r2SCAN+rVV10//rev-vdW-DF2 run on atomic O adsorbed on Si-terminated HfSi(210) (axes b < c < a) (remark: the same calculation in rev-vdW-DF2 missed its lab check) finished: formation energy (against H2O(g) and H2(g)) = -1.82 eV
r2SCAN on HSE06 geometries run on GaAs (gallium arsenide), Te_{As}-As_{Ga} associate, charge 0, spin 1/2, about C3v symmetry, nucleus: As with 3 As at 2.51 Å, part of the defect and with the most spin finished: quadrupole coupling eQVzz/h of ⁷⁵As = -213 MHz, net spin on the atom (in its Voronoi cell) = 0.338 electrons
r2SCAN+rVV10 run on clean silicon (100) surface with p(2×2) dimer buckling, band of the symmetric N-C stretch of CH3 bonded to N (mixed with the rock of CH3 bonded to N; the higher in wavenumber of 2 such; 2 modes per cell) at the reacting site after the step HfCp(NMe2)3 → Hf(C5H5)(NMe2)2* + NMe2*, computational cell 1.2 nm² in area (remark: the product may have lower forms) finished: harmonic wavenumber (intensity-weighted mean) = 972 cm-1, harmonic wavenumber with D in place of H = 834 cm-1
LDA run on polar o-ZrO2 with 6.25% of the cations replaced by La and 1.56% of the O sites left vacant as compensation, (111) film, +1% biaxial strain, Zr30La2O63 SQS cell, homogeneous polarization switching via Pbcm with O crossing the cation planes (remark: not checked against measurements) finished: switching barrier = 131.1 meV per formula unit, energy of the reversed state relative to the start, with the dopants left in place = 1.5 meV per formula unit, spontaneous polarization (half the charge switched along c) = 67.3 μC/cm²